Calculated properties

Calculations on Ge₂Si₅C in Cm with SOGGA yield an electronic DOS in a window of about ±0.2 eV centered on the Fermi energy of 0.078 states/eV per atom.
Calculations on Ag₆Pt₃NiY₆ in P6̄ with PBEsol yield an E_f of -0.64 eV per atom.
Calculations on Zr₄CN₃(1 1 0) surface in P4/mmm (11.5 Å film) with PBEsol yield an electronic DOS in a window of about ±0.2 eV centered on the Fermi energy of 0.353 states/eV per atom.
With r²SCAN, we obtain for a scandium-for-zirconium substitution in Sn₂ZrO₆ in P3̄1m (1 in 6) a computed largest gap near E_F of 3.822 eV and a computed HOMO-LUMO gap of 0.000 eV.
With r²SCAN, we obtain for Ga₂PtCa(0 0 1) surface in Cmcm (13.8 Å film) an E_surf of 1.15 J/m2.
With r2SCAN+D3(BJ), we obtain for a 2D form of SnGaBiTe in R3m (1 layer) (remark: doubtful) a CBM depth below vacuum of 3.75 eV.
With HSE06, we obtain for a tin-for-niobium substitution in NbTlNa₂O₄ in I4̄2m (1 in 4) a computed largest gap near E_F of 3.138 eV, a computed HOMO-LUMO gap of 0.000 eV, a total magnetization of the cell of 1 μB and a maximum local spin moment of 0.158 μB.
With r2SCAN+D3(BJ), we obtain for SnPd₃Mg₂(101̄0) surface in P3̄m1 (11.7 Å film) an E_surf of 1.55 J/m2.
Calculations on a neutral H interstitial in Hf6CN2 in P-31m (27-atom cell) with optB88-vdW yield an electronic DOS in a window of about ±0.4 eV centered on the Fermi energy of 0.659 states/eV per atom.
With B3PW91, we obtain for a tantalum-for-niobium substitution (site 2 of 2) in NbAlO₄ in P2 (16.7% Ta) a computed largest gap near E_F of 5.179 eV and a computed HOMO-LUMO gap of 5.179 eV.
With PBEsol, we obtain for AlAu₄Y₅(1 1 0) surface in P4/mmm (10.1 Å film) (remark: doubtful) an electronic DOS in a window of about ±0.2 eV centered on the Fermi energy of 0.807 states/eV per atom.
Calculations on a neutral gallium vacancy defect (site 2 of 2) in Ga₂Zn₃Ge₃N₈ in P4̄ (32-atom cell) with r²SCAN yield a total magnetization of the cell of 3 μB and a maximum local spin moment of 0.453 μB.
Calculations on AuCsTe₂Se(1 1 0) surface in C2/c (11.6 Å film) with TPSS yield a CBM depth below vacuum of 3.42 eV.
With r2SCAN+SOC, we obtain for Cu₂NiCo(112̄0) surface in R3̄m (3.7 Å film) a net magnetic moment μ of 0.62 μB per atom.
With HISS, we obtain for the (10-10) surface of Y4PdAg2Ga in R-3m (7.2 Å film) (remark: doubtful: it includes the strain energy of another functional's geometry) an E_surf of 1.18 J/m2.
Calculations on Ti₆C₂NO₃ in C2/m with r²SCAN yield an a-axis length of 5.228 angstrom, a b-axis lattice constant of 9.056 angstrom and a cell parameter along the c axis of 5.304 angstrom.
With SevenNet-l3i5 (machine-learned potential), we obtain for Al₄Ni₄CoTi in Cm an E_f of -0.65 eV per atom.
Calculations on Sc substituting for Y in YAG (Y3Al5O12) in Ia-3d (1 in 12) with TM (remark: doubtful: it includes the strain energy of another functional's geometry) yield a substitutional energy of 0.70 eV.
With LDA, we obtain for ZnAgZr₄(1 1 0) surface in P4/mmm (9.2 Å film) a WF of 4.25 eV.
Calculations on a neutral Ag vacancy in AgCrTiS4 in I212121 (28-atom cell) with PBEsol+DMFT yield a largest paramagnetic-state d-shell local moment at long times of 3.036 μB and a largest instantaneous d-shell moment m_inst of 3.276 μB.
Calculations on a neutral Au-on-Nb antisite (site 2 of 3) in Nb7Au in P4/mmm (32-atom cell) with HSE06 yield an electronic DOS in a window of about ±0.4 eV centered on the Fermi energy of 0.750 states/eV per atom.
With HSEsol, we obtain for Be₂MgSe₃(0 1 0) surface in Cc (11.5 Å film) a VBM depth below vacuum of 6.41 eV.
Calculations on the (101) surface of Ir3Ge in I4/mcm (4.4 Å film) with TM yield a WF of 4.97 eV.
With PBEsol, we obtain for neutral potassium on the cesium site in KCsO in C2/m (36-atom cell) an average outward displacement of the defect's nearest neighbors of -0.002 angstrom and a maximum host-atom displacement Δr_max of 0.033 angstrom.